According to LDA, Co2Te3 (space group R-3) has a N(E) within ~0.2 eV of EF of 0.823 states/eV per atom, a spin polarisation near the Fermi level of -10.39 % and a largest local spin magnetic moment μ_spin of 0.249 μ_B.
At the PBEsol level, CuInO2 (copper indium oxide) (space group No. 36) (at p = 2.5 GPa) shows a N(E) within ~0.2 eV of EF of 0.189 states/eV per atom.
According to PBEsol, YGaGe (yttrium gallium germanide) (space group No. 189) (remark: doubtful) has a N(E) within ~0.2 eV of EF of 0.353 states/eV per atom.
At the PBEsol level, KLaCd2O4 (potassium lanthanum cadmium oxide) (space group No. 123) shows a N(E) within ~0.2 eV of EF of 0.097 states/eV per atom.
At the LAK level, B1-MoN (space group Fm-3m) shows a N(E) within ~0.2 eV of EF of 0.815 states/eV per atom and a Fermi velocity averaged over the Fermi surface of 6.072 10⁵ m/s.
At the vdW-DF level, BaPdNiAs2 (barium palladium nickel arsenide) (space group No. 119) (biaxial ε∥ = -1%, (110) plane) shows a N(E) within ~0.2 eV of EF of 0.749 states/eV per atom, an E_strain of 0.671 meV per atom and an average in-plane stress (σxx + σyy)/2 (tensile > 0) of -0.640 GPa.
At the LAK level, intermetallic RuAgCuIn (space group No. 47) shows a N(E) within ~0.2 eV of EF of 0.704 states/eV per atom and a Fermi velocity averaged over the Fermi surface of 3.446 10⁵ m/s.
At the SCAN level, PbSi2CGe2 (space group No. 44) (with the lattice vectors of SnSi2CGe2) shows a N(E) within ~0.2 eV of EF of 0.017 states/eV per atom.
At the vdW-DF level, B2 FeSi (remark: doubtful) shows a N(E) within ~0.2 eV of EF of 0.216 states/eV per atom and a Fermi velocity averaged over the Fermi surface of 2.886 10⁵ m/s.
According to PBEsol, HfZrNb2N4 (hafnium zirconium niobium nitride) (space group No. 25) (biaxial ε∥ = +2%, (001) plane) has a N(E) within ~0.2 eV of EF of 0.428 states/eV per atom, an E_strain of 16.30 meV per atom and an average in-plane stress (σxx + σyy)/2 (tensile > 0) of 11.77 GPa.
At the rev-vdW-DF2 level, HfTa3Si4 (hafnium tantalum silicide) (space group No. 25) shows a N(E) within ~0.2 eV of EF of 0.410 states/eV per atom.
According to LDA (VWN), Hf2Nb2TiC5 (hafnium niobium titanium carbide) (space group No. 107) has a N(E) within ~0.2 eV of EF of 0.283 states/eV per atom.
According to LDA, PtSe2 (platinum selenide) (space group No. 164) (with the lattice vectors of PtS2) has a N(E) within ~0.2 eV of EF of 0.295 states/eV per atom and a Fermi velocity averaged over the Fermi surface of 5.417 10⁵ m/s.
At the r2SCAN level, TiWCN (space group No. 160) shows a N(E) within ~0.2 eV of EF of 0.320 states/eV per atom and a Fermi velocity averaged over the Fermi surface of 6.408 10⁵ m/s.
According to PW91, intermetallic Ni3AgZn4 (space group No. 65) has a N(E) within ~0.2 eV of EF of 0.382 states/eV per atom.
At the MS2 level, HfC (space group Fm-3m) (on the lattice of TaC) shows a N(E) within ~0.2 eV of EF of 0.129 states/eV per atom.
According to PBEsol, NiAs (nickel arsenide) (space group No. 194) (with the lattice vectors of MnAs) has a N(E) within ~0.2 eV of EF of 0.606 states/eV per atom, a Fermi velocity averaged over the Fermi surface of 5.425 10⁵ m/s and a largest local spin magnetic moment μ_spin of 0.000 μ_B.
At the PBEsol level, PbTiS3 (space group Pm-3m) (at 6 GPa) shows a N(E) within ~0.2 eV of EF of 0.317 states/eV per atom.
At the PBEsol level, intermetallic Mn3Sn (space group No. 194) (biaxial ε∥ = +0.5%, (0001) plane) (remark: doubtful) shows a N(E) within ~0.2 eV of EF of 0.968 states/eV per atom and a spin polarisation near the Fermi level of 14.81 %.
According to PBE, intermetallic RuCuAl4 (space group No. 123) has a N(E) within ~0.2 eV of EF of 0.348 states/eV per atom.
According to PBE, antifluorite Rh2P has a N(E) within ~0.2 eV of EF of 0.326 states/eV per atom and a Fermi velocity averaged over the Fermi surface of 8.376 10⁵ m/s.
At the LDA level, intermetallic AgAl (space group No. 6) ((001)-plane biaxial strain: +3%, cell clamped out of plane) shows a N(E) within ~0.2 eV of EF of 0.300 states/eV per atom.
According to LAK, ZrAlInC (zirconium aluminum indium carbide) (space group No. 187) has a N(E) within ~0.2 eV of EF of 0.520 states/eV per atom.
According to PBE, antifluorite Mg2Sn (space group No. 225) (under +4.5% shear between [001] and [110]) has a N(E) within ~0.2 eV of EF of 0.108 states/eV per atom, an E_strain of 4.753 meV per atom and a shearing stress of 1.290 GPa.